According to HSE06 ΔSCF on r²SCAN geometries, the O atom (of those within 4 Å) whose 1s level changes most at an O vacancy (charge +2) in amorphous Ga-Zn oxide (Ga:Zn = 2:1) (remark: not checked against measurements; a learned potential made the glass; without the cell's charged background, about 0.2 eV higher per unit of positive charge; some sites include a lasting rearrangement of the glass) has a mean core-level binding-energy shift ΔEB of O 1s (3 sites bonded to 3 Ga and 1 Zn, zero at the O average of the defect-free film) of 0.54 eV and a mean core-level binding-energy shift ΔEB of O 1s (3 sites bonded to 1 Ga and 3 Zn, zero at the O average of the defect-free film) of 0.34 eV.
At the HSE06 ΔSCF level, an O atom (bonded to 1 H at 0.98 Å and 2 Hf at 2.11 to 2.18 Å; bonded to the added H; 5.2 Å into the amorphous HfO2 from the interface) at interstitial H (charge +1; 5.7 Å into the amorphous HfO2 from the interface) in a stack of amorphous InGa3Zn2O8 with an amorphous HfO2 overlayer (remark: atoms' shifts narrowly missed their lab check; one small model of the interface; includes a wider rearrangement of the stack) shows an O 1s binding energy shift relative to the average inside the defect-free amorphous HfO2 of 1.59 eV.
According to PBEsol ΔSCF on r²SCAN+rVV10 geometries, an O atom (in CH3O; bonded to C, and to Ge of the surface) of the adsorbed product of the step MeOH → OMe* + H* (MeOH dissociates at a bond to H) on bare Ge(100), with buckled dimers (p(2×2)) (coverage 0.78 per nm²) (remark: not checked against measurements; the product may have lower forms) has an O 1s core-level shift (CLS) with respect to O bonded to H and C in gas-phase MeOH of -3.31 eV.
At the PBEsol ΔSCF on r²SCAN geometries level, La(Hf)–Nb(Hf) in m-HfO2 (charge 0, atom: O with 1 Nb at 1.87 Å, 1 Hf at 2.17 Å and 1 La at 2.32 Å, 1.9 Å from the defect) (remark: such values missed their lab check) shows an O 1s XPS chemical shift vs. the equivalent site in the defect-free crystal of 0.14 eV and an O 1s binding energy minus its site-averaged value in the defect-free lattice of -0.10 eV.
According to PBEsol ΔSCF on r²SCAN+rVV10 geometries, an O atom (in CH4GaO; bonded to H and Ga; accepting an H bond from O, donating an H bond to O) of the adsorbed product of the step O-GaMe2* + H2O → O-GaMe(OH)* + CH4 (earlier: GaMe3 binds at O-H and loses Me as CH4) on hydroxylated rutile SnO2(110) with 4.7 terminal and 4.7 bridging OH per nm² (coverage 0.78 per nm²) (remark: not checked against measurements; the product may have lower forms) has an O 1s BE shift from O with 2 bonded H neighbors in H2O vapor of -3.29 eV.
At the LAK ΔSCF on r²SCAN geometries level, an O atom (of a hydroxyl; neighbours Zn at 1.94 Å (which has 4 O), Zn at 2.07 Å (4 O), In at 2.30 Å (6 O); H at 0.985 Å; 0.99 Å from the defect) at an O vacancy holding two H (charge +2; as one H on metal and a hydroxyl; the missing O was bonded to 2 In and 2 Zn; nearest metals Zn at 1.9 Å, In at 2.2 Å, In at 2.5 Å, Zn at 2.6 Å and Ga at 3.3 Å) in amorphous mixed oxide of indium, gallium and zinc in the atomic proportions 1:1:2 (remark: a learned potential made the glass; without the cell's charged background, about 0.2 eV higher per unit of positive charge) shows a core-electron binding energy shift ΔCEBE of O 1s from the O mean in the defect-free film of 1.82 eV.
According to PBEsol ΔSCF on r²SCAN+rVV10 geometries, an O atom (in O3Ru; bonded to Ru) of reacted RuO4 (split into O3Ru (on Al) and O (on Al)) on bare Al(111) (coverage 0.91 per nm²) (remark: not checked against measurements; other products may be lower) has an O 1s BE shift (after adding the work function of the surface without adsorbates, reference: O attached to Ru in RuO4 vapor) of -5.66 eV.
According to r²SCAN ΔSCF on r²SCAN+rVV10 geometries, an O atom (bonded to 3 Ta of the surface) of reacted NO (split into N (on Ta) and O (on Ta)) on clean Ta(110) surface (coverage 0.81 per nm²) (remark: not checked against measurements; other products may be lower) has an O 1s BE shift from O with 2 bonded H neighbors in H2O vapor (WF of the adsorbate-free surface added) of -4.42 eV, an O 1s binding-energy shift excluding final-state relaxation, with the pre-adsorption surface work function added (reference: O bonded to 2 H in gas-phase H2O) of 1.33 eV and a final-state (FS) term of the O 1s CLS (ref. O bound to 2 H in H2O gas, adsorbate-free surface WF added) of -5.75 eV.
At the r²SCAN ΔSCF level, an O atom (neighbours Zn at 1.89 Å (which has 3 O), Zn at 1.95 Å (5 O), Zn at 1.98 Å (5 O); 3.06 Å from the defect) at interstitial H (charge -1; as H on metal; nearest metals Zn at 1.6 Å, Zn at 1.6 Å, Ga at 3.0 Å, Zn at 3.5 Å and Zn at 3.6 Å) in amorphous Ga-Zn oxide (Ga:Zn = 1:2) (remark: not checked against measurements; a learned potential made the glass; usually not the lowest form at this charge; includes a lasting rearrangement of the glass; without the cell's charged background, about 0.2 eV higher per unit of positive charge) shows a core-electron binding energy shift ΔCEBE of O 1s from the O mean in the defect-free film of -1.00 eV.
At the PBEsol ΔSCF on HSE06 geometries level, an O atom (bonded to 1 H at 0.96 Å, 1 Si at 1.80 Å and 1 Zr at 2.25 Å; bonded to the added H; 0.8 Å into the amorphous SiO2 from the interface) at interstitial H (charge +1; 1.0 Å into the amorphous SiO2 from the interface) in a stack of orthorhombic Hf0.5Zr0.5O2(100)/amorphous SiO2 stack (remark: atoms' shifts narrowly missed their lab check; one small model of the interface; the alloy is an ordered stand-in) shows an O 1s chemical shift relative to the same atom in the absence of the defect of 1.68 eV, an initial-state part of the defect-induced O 1s BE shift (same atom, with vs. without the defect) of 0.88 eV and a final-state component of the O 1s CLS vs. the same atom in the defect-free cell of 0.80 eV.
At the r²SCAN ΔSCF on HSE06 geometries level, an O atom (bonded to 2 Hf at 1.97 to 2.04 Å and 1 Zn at 2.08 Å; 2.5 Å from the defect's centre; 1.6 Å into the amorphous HfO2 from the interface) at interstitial O (charge -2; 0.7 Å into the amorphous HfO2 from the interface) in a stack of amorphous In3GaZn2O8 with an amorphous HfO2 overlayer (remark: atoms' shifts narrowly missed their lab check; one small model of the interface; includes a wider rearrangement of the stack) shows an O 1s binding energy shift relative to the average inside the defect-free amorphous HfO2 of -0.96 eV.
According to HSE06 ΔSCF on r²SCAN geometries, an O atom (neighbours Ga at 1.85 Å (which has 4 O), Zn at 1.94 Å (4 O), In at 2.14 Å (6 O)) in amorphous In-Ga-Zn oxide (In:Ga:Zn = 5:1:6) (defect-free, quenched sample 7) (remark: not checked against measurements; a learned potential made the glass) has a core-electron binding energy shift ΔCEBE of O 1s from the O mean in the defect-free film of 0.12 eV.
At the HSE06 ΔSCF on r²SCAN+rVV10 geometries level, an O atom (bonded to C, and to In of the surface) of intact adsorbed acetic acid on clean In2O3(111) (bixbyite, space group Ia-3) (coverage 0.56 per nm²) (remark: not checked against measurements; at best metastable, as a reacted form is lower) shows an O 1s binding energy shift relative to O bonded to C in gas-phase AcOH of -3.08 eV.
According to HSE06 ΔSCF on r²SCAN+rVV10 geometries, an O atom (in C9H21O3Ti; bonded to C and Ti, and to Al of the surface; one of 2 alike) of the adsorbed product of the step O-H* + Ti(OiPr)4 → O-Ti(OiPr)3* + iPrOH on chlorinated α-Al2O3(0001), with 5.1 terminal Cl and 5.1 bridging OH per nm² (coverage 0.73 per nm²) (remark: not checked against measurements; the product may have lower forms) has an O 1s XPS binding-energy shift w.r.t. O bonded to C and Ti in gas-phase Ti[OCH(CH3)2]4 of 2.46 eV.
At the r²SCAN ΔSCF level, the Ni(Ti) defect in tetragonal O3SrTi (space group I4/mcm) (charge 0, atom: O with 1 Ni at 1.91 Å, 1 Ti at 1.97 Å and 4 Sr at 2.67 to 2.77 Å, 1.9 Å from the defect) (remark: such values missed their lab check) shows an O 1s XPS chemical shift vs. the equivalent site in the defect-free crystal of -0.02 eV, an O 1s binding energy minus its site-averaged value in the defect-free lattice of -0.03 eV, an initial-state contribution to the O 1s core-level shift relative to the same site in the perfect crystal of 0.30 eV and a final-state relaxation contribution to the O 1s BE shift from the perfect-lattice value at the same site of -0.32 eV.
According to HSE06 ΔSCF on r²SCAN+rVV10 geometries, an O atom (in a molecule with no bond to the surface; bonded to H and S; donating an H bond to O) of intact adsorbed MeSO3H on α-cristobalite SiO2(101) surface with 2.4 OSi(CH3)3 and 2.4 OH groups per nm² (coverage 0.61 per nm²) (remark: not checked against measurements; one of several forms of this termination) has a core-level O 1s binding-energy shift (relative to O bonded to H and S in gaseous MeSO3H) of -1.81 eV.
At the HSE06 ΔSCF on r²SCAN geometries level, an O atom (neighbours Ga at 1.85 Å (which has 4 O), Ga at 1.87 Å (4 O), In at 2.21 Å (5 O); 3.74 Å from the defect) at an O vacancy holding one H (charge +1; as H on metal; the missing O was bonded to 1 In and 2 Ga; nearest metals Ga at 1.8 Å, Ga at 1.9 Å, In at 2.1 Å, Ga at 3.0 Å and Ga at 3.3 Å) in non-crystalline In-Ga oxide of metal composition In:Ga = 1:2 (remark: not checked against measurements; a learned potential made the glass; without the cell's charged background, about 0.2 eV higher per unit of positive charge) shows a core-electron binding energy shift ΔCEBE of O 1s from the O mean in the defect-free film of 0.37 eV.
According to r²SCAN ΔSCF, an O atom (of a hydroxyl; neighbours Zn at 1.97 Å (which has 4 O), In at 2.17 Å (6 O), In at 2.60 Å (6 O); H at 0.975 Å; 0.98 Å from the defect) at interstitial H (charge -1; as a hydroxyl; nearest metals Zn at 2.4 Å, In at 2.6 Å, Ga at 2.6 Å, In at 2.7 Å and In at 2.9 Å) in amorphous mixed oxide of indium, gallium and zinc in the atomic proportions 3:1:1 (remark: a learned potential made the glass; metals trap two of the electrons, and in HSE06 such forms are almost never as stable as charge +1; includes a lasting rearrangement of the glass; without the cell's charged background, about 0.2 eV higher per unit of positive charge) has a core-electron binding energy shift ΔCEBE of O 1s from the O mean in the defect-free film of 1.23 eV.
According to r²SCAN ΔSCF on r²SCAN+rVV10 geometries, an O atom (in C6H17N2OZr; bonded to H and Zr, and to La of the surface; accepting an H bond from O) of the adsorbed product of the step O-Zr(NEtMe)3* + H2O → O-Zr(NEtMe)2(OH)* + HNEtMe (earlier: Zr(NEtMe)4 binds at O-H and loses NEtMe as HNEtMe) on hydroxylated hexagonal La2O3(0001), with 10.0 OH per nm² (coverage 0.83 per nm²) (remark: its lab check passed, but had no case like this; one of several forms of this termination; the surface is metastable, as it has a lower form; the substrate's O line converged slowly; the product may have lower forms; a little less sure, as it converged slowly) has an EB(O 1s) − EB(substrate O 1s) of 2.97 eV and a final-state contribution to the O 1s core-level shift relative to the substrate peak of 1.40 eV.
According to HSE06 ΔSCF on r²SCAN+rVV10 geometries, an O atom (in COS; bonded to C, and to Si of the surface) of reacted COS (inserted into a surface Si-Si bond) on OH- and H-passivated Si(100)-2×1 (one of each per dimer, OH lining one side of the row and H the other) (coverage 0.85 per nm²) (remark: not checked against measurements; the surface is metastable, as it has a lower form; other products may be lower) has an O 1s binding energy shift relative to O bonded to C in gas-phase COS of -3.66 eV.
According to HSE06 ΔSCF on r²SCAN geometries, an O atom (neighbours Ga at 1.87 Å (which has 4 O), Ga at 1.88 Å (4 O), Zn at 2.06 Å (4 O), In at 2.35 Å (6 O); 3.94 Å from the defect) at an O vacancy holding one H (charge +1; as H on metal; the missing O was bonded to 1 In and 2 Ga; nearest metals Ga at 1.7 Å, Ga at 2.2 Å, In at 2.3 Å, In at 3.0 Å and Zn at 3.4 Å) in amorphous mixed oxide of indium, gallium and zinc in the atomic proportions 2:1:1 (remark: not checked against measurements; a learned potential made the glass; without the cell's charged background, about 0.2 eV higher per unit of positive charge) has a core-electron binding energy shift ΔCEBE of O 1s from the O mean in the defect-free film of 0.58 eV.
At the r²SCAN ΔSCF level, an O atom (neighbours In at 2.03 Å (which has 4 O), In at 2.04 Å (4 O), In at 2.12 Å (6 O); 1.82 Å from the defect) at an O vacancy (charge +2; the missing O was bonded to 3 In and 1 Ga; nearest metals In at 2.3 Å, Ga at 2.4 Å, In at 2.5 Å, In at 3.2 Å and Ga at 3.5 Å) in amorphous In-Ga oxide (In:Ga = 2:1) (remark: not checked against measurements; a learned potential made the glass; without the cell's charged background, about 0.2 eV higher per unit of positive charge) shows a core-electron binding energy shift ΔCEBE of O 1s from the O mean in the defect-free film of 0.65 eV.
According to LAK ΔSCF on r²SCAN geometries, an O atom (bonded to 3 Ti at 1.99 to 2.36 Å and 1 Hf at 2.10 Å; 2.2 Å from the defect's centre; 1.2 Å outside the electrode's outer plane that the polarization points towards) at interstitial F (2.4 Å into the orthorhombic Hf0.5Zr0.5O2 from the electrode's outer plane that the polarization points towards) in a stack of TiN(111)/o-Hf0.5Zr0.5O2/TiN(111) capacitor with 5.6 excess O atoms/nm² (remark: atoms' shifts narrowly missed their lab check; one small model of the interface; the oxide has a head-to-head domain wall; the shift's zero is unsure by a few tenths of an eV) has a ΔEB(O 1s) relative to the mean defect-free o-Hf0.5Zr0.5O2 line at 3–5.5 Å from the metal of -0.54 eV.
According to HSE06 ΔSCF on r²SCAN geometries, an O atom (neighbours Ga at 1.84 Å (which has 4 O), Ga at 1.85 Å (4 O), Ga at 2.01 Å (5 O)) in non-crystalline Ga-Zn oxide of metal composition Ga:Zn = 1:1 (defect-free, quenched sample 4) (remark: not checked against measurements; a learned potential made the glass) has a core-electron binding energy shift ΔCEBE of O 1s from the O mean in the defect-free film of 0.43 eV.